Calculated properties

We ran B3LYP-D4/C-PCM with no outer waters on the uncharged aqueous species [La(C$_{2}$H$_{5}$O$_{7}$P$_{2}$)(H$_{2}$O)$_{5}$] (distorted dodecahedral, singlet, ligand bound by 3 phosphoryl O, protonated at alcohol O and phosphoryl O; ligand, in any protonation state: 1-hydroxyethane-1,1-diphosphonate) and found that its minimum La–O(phosphoryl) bond distance is 2.507 Å, its longest La–O(phosphoryl) distance is 2.619 Å, its shortest La–OH2 bond length is 2.640 Å and its max. lanthanum–water bond length r(La–O$_{w}$) is 2.674 Å.